Calculated properties

formula  space group  system  functional  remark  workfunction [eV]  lab value
TiWSi4  F222, #22  (110) face, 8.1 Å film  DFT-PBEsol  -  4.36  -
BeOs2Si  Fm-3m, #225  (110) face, 4.1 Å film  DFT-PBEsol  -  5.17  -
ZrTe2  P-3m1  sheet, 2 layers  DFT (LDA)  -  5.11  -
Sn2WCrS8  Pmm2  sheet, 1 layer  optB88-vdW  doubtful  3.89  -
half-Heusler LuPtBi  -  (110) face, 11.8 Å film  optB88-vdW  -  4.07  -
B2 CoGa  Pm-3m  (110) surface, 6.1 Å film  DFT-PBE  -  4.78  -
Ca  -  film with its surfaces parallel to the (110) planes, about 14 Å thick, with Sr for the outermost Ca  PBE+D3  -  2.40  -
Ni3Sn2Sb2  C2/m, #12  (001) face, 15.1 Å film  DFT-r2SCAN  -  4.24  -
C  -  substitutional fluorine in a sheet, 1 in 32  DFT-PBE  doubtful: the k-mesh, or the interpolation on it, may be too coarse  4.75  -
Ag3Zn  Pm-3m, #221  (111) face, 4.6 Å film  vdW-DF  -  4.34  -
HfZrSe2Te2  Pm  sheet, 2 layers  DFT (LDA)  doubtful  5.23  -
ZrTaSi4  F222  (110) surface, 4.3 Å film  DFT-PBEsol  -  3.92  -
LaNiSi2  Cmcm  (001) surface, 4.1 Å film  DFT-PBE  -  3.66  -
ZrNiGe2  Pmn21, #31  (100) face, 7.8 Å film  RPBE  -  3.89  -
B20 CoSi  -  (001) face, 8.8 Å film  DFT-PBEsol  -  4.58  CoSi (P213): work function = 4.87 eV (polycrystal)
TaAl  Cmmm, #65  (010) face, 6.3 Å film  DFT-r2SCAN  -  4.11  -
hcp Ru  -  (0001) face, 8.5 Å film  DFT-PBE  -  4.99  work function = 5.52 eV (single crystal, (0001) face, photoemission)
RuCo  P-3m1, #164  (10-10) face, 9.2 Å film  DFT-PBE  -  4.73  -
CuAl2-type CrSb2  -  (101) face, 10.8 Å film  DFT-PBE  -  4.34  -
Cu2TlTe2  I4/mmm, #139  (101) face, 11.7 Å film  DFT-r2SCAN  -  5.09  -
γ-TiCu  P4/nmm, #129  (110) face, 8.8 Å film  DFT-PBE  -  4.33  -
C54 TiGe2  Fddd, #70  (100) face, 6.2 Å film  DFT-PBEsol  -  4.08  -
Ag2CuAl2  Immm, #71  (010) face, 3.9 Å film  DFT-PBE  -  4.07  -
hexagonal GeSb2Te4  R-3m, #166  (10-11) face, 11.2 Å film  DFT-PBE  -  4.78  -
HfN  P63/mmc, #194  (10-10) face, 5.5 Å film  DFT-PBEsol  doubtful  3.86  HfN (Fm-3m): work function = 3.7 eV
Y3C2Br  P-3m1, #164  (11-20) face, 5.4 Å film  DFT (LDA)  -  3.13  -
WReS4  Cm, #8  two-dimensional structure, 1 layer  LDA+SOC  -  4.68  -
PdSeS  P21/c, #14  (001) face, 8.7 Å film  DFT-PBEsol  -  4.82  -
GeSe2  P-3m1, #164  two-dimensional structure, 4 layers  RPBE+SOC  -  5.42  -
Li2CuO2  Immm, #71  (010) face, 3.7 Å film  DFT-PBE  -  2.65  -
RuNiSi2  P21, #4  (001) face, 9.1 Å film  DFT-PBEsol  -  4.49  -
Ta2NbGe6  -  film with its surfaces parallel to the (001) planes, about 14 Å thick ({0001} on the underlying hexagonal axes)  optB86b-vdW  -  4.56  -